## Mo5S7SeTe2 in Cm, sheet, 1 layer
rev-vdW-DF2 results
remark: doubtful
electron affinity χ: 4.10 eV

## MgSnZn2O4 in Cm, monoclinic, (010)-oriented surface, 5.0 Å thick layer
SG4 results
electron affinity χ: 2.49 eV

## Ga6Se5S, sheet
DFT (LDA) results
remark: doubtful
electron affinity χ: 4.22 eV

## GaBNP, neutral V_Ga in a sheet, 32-atom simulation cell
hybrid DFT (HSE06) results
remark: doubtful
electron affinity χ: 5.56 eV